Computed values

Q: What does DFT (r2SCAN) give for K2TlInS4 (I-42m)?
A: The formation energy is -0.96 eV/atom.

Q: What does r2SCAN+rVV10 give for gamma-CuBe?
A: The formation energy is -0.11 eV/atom.

Q: What does DFT-PBEsol give for Hf3AsSe3 (P63/m)?
A: The formation energy is -1.22 eV/atom.

Task: estimate the DFT (r2SCAN) result for LaNiAsH (P4/nmm).
Answer: formation energy -0.94 eV/atom

Q: What does r2SCAN+rVV10 give for Li2TaNbO6 (R3)?
A: The formation energy is -2.91 eV/atom.

Q: What does r2SCAN+rVV10 give for YRh2Si (R-3m)?
A: The formation energy is -1.07 eV/atom.

Task: estimate the r2SCAN+rVV10 result for AgBrCl4 (I4/mcm).
Answer: formation energy -0.26 eV/atom

Q: What does r2SCAN+rVV10 give for KNa2BN2 (I4/mmm)?
A: The formation energy is -0.68 eV/atom.

Q: What does DFT (r2SCAN) give for LiCa2CuP2 (Pnma)?
A: The formation energy is -1.06 eV/atom.

Task: estimate the DFT (r2SCAN) result for HfCuSn (P63mc).
Answer: formation energy -0.29 eV/atom

Q: What does DFT (r2SCAN) give for LiPt3BeZn (P3m1)?
A: The formation energy is -0.67 eV/atom.

Q: What does DFT (r2SCAN) give for LaMgSn2 (P4/mmm)?
A: The formation energy is -0.57 eV/atom.

Task: estimate the DFT (r2SCAN) result for LiBi2TaO6 (R3).
Answer: formation energy -2.07 eV/atom

Q: What does DFT-PBEsol give for Zr2Nb3Al (P63/mmc)?
A: The formation energy is -0.14 eV/atom.

Q: What does hybrid DFT (HSE06) give for KBi2NbO6 (P-3)?
A: The formation energy is -1.73 eV/atom.

Q: What does DFT (r2SCAN) give for Na3La3Sn2S8 (R3m)?
A: The formation energy is -1.71 eV/atom.

Q: What does r2SCAN+rVV10 give for Ti2O3(SO4) (F222)?
A: The formation energy is -2.54 eV/atom.

Task: estimate the DFT (r2SCAN) result for silicon mononitride (SiN) (Pnnm).
Answer: formation energy -0.98 eV/atom

Task: estimate the r2SCAN+rVV10 result for SrCrTe2 (Cmcm).
Answer: formation energy -1.03 eV/atom

Task: estimate the DFT (r2SCAN) result for AgPbMgF5 (Pm).
Answer: formation energy -2.64 eV/atom

Q: What does r2SCAN+rVV10 give for SrSnP2Se6 (P21)?
A: The formation energy is -0.71 eV/atom.

Q: What does DFT (r2SCAN) give for AuInO2 (P63/mmc)?
A: The formation energy is -1.17 eV/atom.

Q: What does r2SCAN+rVV10 give for Cs2Pt3Te4 (Fmmm)?
A: The formation energy is -0.72 eV/atom.

Task: estimate the r2SCAN+rVV10 result for GeH2I2 (Fmm2).
Answer: formation energy -0.12 eV/atom

Task: estimate the hybrid DFT (HSE06) result for HgTaO3 (Amm2).
Answer: formation energy -1.84 eV/atom

Q: What does DFT (r2SCAN) give for Li6NiSi2 (R-3m)?
A: The formation energy is -0.20 eV/atom.

Q: What does DFT (r2SCAN) give for Li2PtH (R-3m)?
A: The formation energy is -0.54 eV/atom.

Task: estimate the DFT (r2SCAN) result for CuAu-type copper gallium disulfide.
Answer: formation energy -0.70 eV/atom

Task: estimate the r2SCAN+rVV10 result for KSrBiIBr (P4/nmm).
Answer: formation energy -1.58 eV/atom

Task: estimate the rev-vdW-DF2 result for Bi2SbTeI (R3m).
Answer: formation energy -0.12 eV/atom

Task: estimate the DFT (r2SCAN) result for NaSrU2N5 (P4/mmm).
Answer: formation energy -1.13 eV/atom

Task: estimate the DFT (r2SCAN) result for Mo2CH (P63/mmc).
Answer: formation energy 0.11 eV/atom